Computed values

With RPBE on r²SCAN geometries, we obtain for one impact of a neutral 25 eV Ar atom on bare W(110) (incident along the normal, on a line that passes 1.57 Å from W at the top and 1.69 Å from W at the top, slab at 0 K, at the moment of the greatest force on the projectile) (remark: not checked against measurements; one trajectory, not a mean) a potential energy change ΔE_pot from the resting slab and far-off projectile of 16.59 eV.
Calculations on one impact of a neutral 25 eV Ar atom on Si(100)-(2×1), with one Br on each dimer atom (incident along the normal, aimed at a point 0.1 Å from the highest Si atom, on a line that passes 0.77 Å from Br 2.1 Å above the top and 0.10 Å from Si at the top, slab at 0 K, at the moment of the greatest force on the projectile) with r²SCAN+rVV10 on r²SCAN geometries (remark: not checked against measurements; one trajectory, not a mean) yield a potential energy change ΔE_pot from the resting slab and far-off projectile of 14.43 eV.
With RPBE on r²SCAN geometries, we obtain for one impact of a neutral 14.3 eV Xe atom on bare Pt(111) (incident at 45° from the normal, on a line that passes 0.44 Å from Pt at the top and 1.89 Å from Pt at the top, slab at 0 K, at the moment of the greatest force on the projectile) (remark: not checked against measurements; one trajectory, not a mean) a potential energy change ΔE_pot from the resting slab and far-off projectile of 8.03 eV.